First-principles data

| formula | symmetry | case | lab value | theory | remark | result |
|---|---|---|---|---|---|---|
| monoclinic AlGa2SbO7 | Cm, monoclinic | - | - | r²SCAN+D3(BJ) | doubtful: it includes the strain energy of another functional's geometry | energy of formation -2.0 eV per atom |
| Ti3Te | Cmcm | - | - | r²SCAN | - | energy of formation -0.4 eV per atom |
| tetragonal InGa2P2As | I-4m2, tetragonal | +2.4% (001) biaxial strain | - | PET-OMat-S (machine-learned potential) | - | volume 24 Å³ per atom |
| cubic ordered Mg0.75Hg0.25S | P-43m, cubic | under uniaxial strain of -1.5% in the [001] direction | - | r²SCAN | - | calculated smallest direct gap 2.360 eV |
| orthorhombic Cu2In | Cmcm, orthorhombic | - | - | PBEsol | - | density of states within about 0.2 eV of the Fermi level 0.278 states/eV per atom; Drude plasma energy (mean over directions) 7.803 eV; resistivity times mean free path, ρλ (mean over directions) 9.271 10⁻¹⁶ Ω m² |
| monoclinic Cd2ZnO3 | Cc, monoclinic | at 10 GPa | - | r²SCAN50 | - | volume 11 Å³ per atom |
| tetragonal ScTi2TaO8 | I-4m2, tetragonal | - | - | r²SCAN | - | volume 12 Å³ per atom |
| tetragonal SnZr3 | I4/mmm, tetragonal | - | - | PBEsol | - | density of states within about 0.2 eV of the Fermi level 1.040 states/eV per atom; mean Fermi velocity 3.227 10⁵ m/s; Drude plasma energy (mean over directions) 4.000 eV; Drude plasma energy (in the basal plane) 4.234 eV; Drude plasma energy (along c) 3.484 eV; resistivity times mean free path, ρλ (mean over directions) 12.31 10⁻¹⁶ Ω m² |
| cubic Mg2NiAu | Fm-3m, cubic | - | - | PBEsol | - | volume 15 Å³ per atom |
| hexagonal ScRh3B2 | P6/mmm, hexagonal | - | - | PBEsol | - | elastic constant C33 335.3 GPa; elastic constant C44 117.7 GPa; Drude plasma energy (mean over directions) 4.621 eV; Drude plasma energy (in the basal plane) 2.993 eV; Drude plasma energy (along c) 6.793 eV; resistivity times mean free path, ρλ (mean over directions) 12.28 10⁻¹⁶ Ω m² |
| tetragonal LaPdSi | I4_1md, tetragonal | under uniaxial strain of +1.5% in the [110] direction | - | r²SCAN | without LO-TO splitting | top optical phonon 304 cm⁻¹ |
| tetragonal CsCo2P2 | I4/mmm, tetragonal | under uniaxial strain of -1.6% in the [001] direction | - | r²SCAN | without LO-TO splitting | top optical phonon 391 cm⁻¹ |
| cubic ZrPtNi4 | F-43m, cubic | at 7.5 GPa | - | rSCAN | - | density of states within about 0.2 eV of the Fermi level 0.910 states/eV per atom |
| Li2MgZnAs2 | P-4m2 | - | - | BLYP | - | mean electron mass 0.07 electron masses |
| rutile SnO2 | - | applied [001]–[110] shear of +1.5% | - | PET-OMAD-S (machine-learned potential) | - | energy relative to the unstrained cell 0.739 meV/atom; shear stress 1.302 GPa |
| orthorhombic LiIO3 | Pmn2_1, orthorhombic | - | LiIO3 (P63): formation enthalpy -120.31 kcal/mol (298 K) | PBEsol | - | energy of formation -1.0 eV per atom |